With LDA, we obtain for Rh2AlGa in P21 (remark: doubtful: it includes the strain energy of another functional's geometry) a mixing enthalpy with respect to P213 RhAl and P213 RhGa of 0.209 meV atom⁻¹. With r2SCAN, we obtain for triclinic Rh8Al5Ga3 in P1 a mixing enthalpy with respect to P213 RhAl and P213 RhGa of 0.791 meV atom⁻¹. Calculations on rhombohedral Rh8AlGa7 in R3 with r2SCAN yield a mixing enthalpy with respect to P213 RhAl and P213 RhGa of 0.206 meV atom⁻¹.